formula & system & functional & remark & increase in resistance-area product over the clean boundary [fΩ m²] & AR [fΩ m²] & 1 − T̄ (T̄ = mean electron transmission probability) [%] & ballistic Landauer conductance per unit area [×10¹⁵ S/m²] \\
\hline
Ti at the Σ11 (332)[1-10] symmetric tilt grain boundary in fcc Cu & substituting for Cu, 3.34 solute atoms per nm² & r2SCAN + Landauer transport & this method missed its lab check on pure metals' clean boundaries; may not be converged & 0.231 & 0.413 & 31.7 & 0.7667 \\